According to the mean of r²SCAN and BEEF-vdW, atomic oxygen on a Re monolayer on Cu/Re(0001) has an adsorption energy of oxygen at a coverage of 1/4 ML of -3.57 eV, an O adsorption energy (θ = 1/4 → 1/2 ML) of -3.53 eV, a differential Ead of O (θ from 1/2 to 1 ML) of -3.04 eV, a Δφ(θ = 1/4 ML) of -0.13 eV, an O–surface stretching frequency at 1/4 ML of 511 1/cm and an energy to exchange the top two layers with adsorbed oxygen of -0.072 eV per atom.
According to BEEF-vdW (VASP, free layers: 2, k points: 12, layers: 4), oxygen adsorbed on a single atomic layer of rhodium on copper (111) subjected to +3.6% strain has an adsorption energy of oxygen at a coverage of 1/4 ML of -1.96 eV and an O–surface stretching frequency at 1/4 ML of 505 1/cm.
According to BEEF-vdW (VASP, free layers: 2, k points: 12, layers: 4), chemisorbed oxygen on Ni(111) with +2% lattice strain has an adsorption energy of oxygen at a coverage of 1/4 ML of -2.26 eV and a Δφ(θ = 1/4 ML) of 0.86 eV.
At the HSE06 (VASP) level, oxygen on a monolayer of Rh on Os on Ru(0001) at +3% strain shows an adsorption energy of oxygen at a coverage of 1/4 ML of -1.91 eV and a Δφ(θ = 1/4 ML) of 0.87 eV.
According to the mean of r²SCAN and BEEF-vdW, O on the Pd(111)-supported Pt monolayer with an interlayer of Ir (slab strained by +3.3%) has an adsorption energy of oxygen at a coverage of 1/4 ML of -1.21 eV, an O adsorption energy (θ = 1/4 → 1/2 ML) of -0.83 eV and an energy to exchange the top two layers with adsorbed oxygen of -0.21 eV per atom.
At the PET-MAD (a learned potential) level, oxygen on a monolayer of Al on Pt(111) shows an adsorption energy of oxygen at a coverage of 1/4 ML of -5.45 eV, an O adsorption energy (θ = 1/4 → 1/2 ML) of -6.09 eV, a differential Ead of O (θ from 1/2 to 1 ML) of -6.62 eV and an O–surface stretching frequency at 1/4 ML of 466 1/cm.
According to the mean of r²SCAN and BEEF-vdW, O_ads on V/Hf(0001) capped with one monolayer of Ti (strain = -7.5%) (remark: a layer is far from its own lattice) has an adsorption energy of oxygen at a coverage of 1/4 ML of -6.23 eV and an energy to exchange the top two layers with adsorbed oxygen of 0.38 eV per atom.
At the r²SCAN (our DFT code, free layers: 2, k points: 12, layers: 4) level, chemisorbed oxygen on Re(0001) with -2% lattice strain shows an adsorption energy of oxygen at a coverage of 1/4 ML of -3.67 eV and a Δφ(θ = 1/4 ML) of 0.03 eV.
At the HSE06 (our DFT code, free layers: 2, k points: 12, layers: 4) level, chemisorbed oxygen on Pd(111) with +10% lattice strain shows an adsorption energy of oxygen at a coverage of 1/4 ML of -0.95 eV and a Δφ(θ = 1/4 ML) of 0.76 eV.
According to the mean of r²SCAN and BEEF-vdW, chemisorbed oxygen on Al(111) with -4.5% lattice strain has an adsorption energy of oxygen at a coverage of 1/4 ML of -4.37 eV, an O adsorption energy (θ = 1/4 → 1/2 ML) of -4.37 eV, a differential Ead of O (θ from 1/2 to 1 ML) of -4.63 eV, a Δφ(θ = 1/4 ML) of 0.04 eV, an O–surface stretching frequency at 1/4 ML of 428 1/cm and an energy to exchange the top two layers with adsorbed oxygen of 0.00 eV per atom.
At the RPA (VASP, k points: 12) level, oxygen adsorbed on a single atomic layer of cobalt on copper (111) subjected to +3% strain shows an adsorption energy of oxygen at a coverage of 1/4 ML of -2.66 eV.
At the the mean of r²SCAN and BEEF-vdW level, atomic oxygen on a Re monolayer on Tc/Re(0001) at a strain of +1% shows an adsorption energy of oxygen at a coverage of 1/4 ML of -3.63 eV and an energy to exchange the top two layers with adsorbed oxygen of -0.21 eV per atom.
At the the mean of r²SCAN and BEEF-vdW level, chemisorbed O on 1 ML Mo/Os(0001) shows an adsorption energy of oxygen at a coverage of 1/4 ML of -4.34 eV, a Δφ(θ = 1/4 ML) of -0.05 eV and an energy to exchange the top two layers with adsorbed oxygen of 0.68 eV per atom.
According to the mean of r²SCAN and BEEF-vdW, oxygen on a monolayer of Al on Mo on Al(111) has an adsorption energy of oxygen at a coverage of 1/4 ML of -4.18 eV, an O adsorption energy (θ = 1/4 → 1/2 ML) of -4.46 eV, a differential Ead of O (θ from 1/2 to 1 ML) of -5.19 eV, a Δφ(θ = 1/4 ML) of 0.05 eV, an O–surface stretching frequency at 1/4 ML of 375 1/cm and an energy to exchange the top two layers with adsorbed oxygen of 0.99 eV per atom.
At the BEEF-vdW (VASP, free layers: 2, k points: 12, layers: 4, spin orbit: False) level, O on the Ir(111)-supported Al monolayer with an interlayer of Os (slab strained by +1%) shows an adsorption energy of oxygen at a coverage of 1/4 ML of -4.68 eV and an O–surface stretching frequency at 1/4 ML of 464 1/cm.
At the the mean of r²SCAN and BEEF-vdW level, chemisorbed O on 1 ML Ir/Rh(111) shows an adsorption energy of oxygen at a coverage of 1/4 ML of -1.56 eV and an energy to exchange the top two layers with adsorbed oxygen of -0.23 eV per atom.
At the r²SCAN (our DFT code, four layers) level, chemisorbed O on 1 ML Re/Mo(110) shows an adsorption energy of oxygen at a coverage of 1/4 ML of -3.57 eV.
According to BEEF-vdW (Quantum ESPRESSO, free layers: 2, k points: 12, layers: 4), atomic oxygen on the Pd monolayer supported on Os/Ru(0001) has an adsorption energy of oxygen at a coverage of 1/4 ML of -0.65 eV and an O–surface stretching frequency at 1/4 ML of 449 1/cm.
At the the mean of r²SCAN and BEEF-vdW level, oxygen on a monolayer of Pd on Pt on Pd(111) at +4% strain shows an adsorption energy of oxygen at a coverage of 1/4 ML of -1.45 eV, an O adsorption energy (θ = 1/4 → 1/2 ML) of -0.91 eV, a differential Ead of O (θ from 1/2 to 1 ML) of 0.13 eV, a Δφ(θ = 1/4 ML) of 0.69 eV, an O–surface stretching frequency at 1/4 ML of 415 1/cm and an energy to exchange the top two layers with adsorbed oxygen of 0.078 eV per atom.
According to the mean of r²SCAN and BEEF-vdW, atomic oxygen on a V monolayer on Mo/V(110) at a strain of -3% (remark: a layer is far from its own lattice) has an adsorption energy of oxygen at a coverage of 1/4 ML of -5.15 eV, an O adsorption energy (θ = 1/4 → 1/2 ML) of -4.27 eV and an energy to exchange the top two layers with adsorbed oxygen of 0.56 eV per atom.
At the BEEF-vdW (VASP, free layers: 2, k points: 12, layers: 4) level, chemisorbed oxygen on V(110) with +0.5% lattice strain shows an adsorption energy of oxygen at a coverage of 1/4 ML of -4.91 eV and an O–surface stretching frequency at 1/4 ML of 494 1/cm.
At the BEEF-vdW (Quantum ESPRESSO, free layers: 2, k points: 12, layers: 4) level, oxygen on a monolayer of Pd on Ir(111) shows an adsorption energy of oxygen at a coverage of 1/4 ML of -0.84 eV.
According to BEEF-vdW (Quantum ESPRESSO, free layers: 2, k points: 12, layers: 4), O/Sc/Sc/Hf(0001) has an adsorption energy of oxygen at a coverage of 1/4 ML of -6.16 eV.
At the the mean of r²SCAN and BEEF-vdW level, oxygen adsorbed on a single atomic layer of iridium on copper (111) subjected to +6% strain shows an adsorption energy of oxygen at a coverage of 1/4 ML of -1.90 eV, an O adsorption energy (θ = 1/4 → 1/2 ML) of -1.29 eV, a differential Ead of O (θ from 1/2 to 1 ML) of -0.23 eV, a Δφ(θ = 1/4 ML) of 0.15 eV, an O–surface stretching frequency at 1/4 ML of 532 1/cm and an energy to exchange the top two layers with adsorbed oxygen of -0.056 eV per atom.